formula & symmetry & system & theory & remark & result \\
\hline
excess Ni atom in non-crystalline Zr$_2$Al$_2$O$_7$ & - & charge 0, mean over cells' lowest sites & DD-PBE0 on r2SCAN geometries & not checked against measurements; a learned potential made the glass; charge or spin leaves the guest in some cells; an electronic state is unsure & dissolution energy with respect to a free Ni atom -1.44 eV \\
V$_2$AlC & #194 & V_C–O complex, O next to 6 V, including the vacancy's formation, O taken from O2 gas, removed C referred to the pure element & r2SCAN & not checked against measurements & solution energy without ZPE correction -1.95 eV; solution energy E$_{sol}$ including zero-point energy -1.92 eV \\